compound; symmetry; case; theory; result
CaCdZnSb2; P3m1; +2% biaxial strain in the (0001) plane; DFT-LDA; density of states within about 0.2 eV of the Fermi energy 0.065 states/eV per atom
NiIr; R-3m; -; DFT (PBE); "density of states within about 0.2 eV of the Fermi energy 1.508 states/eV per atom; average vF 3.506 10⁵ m/s"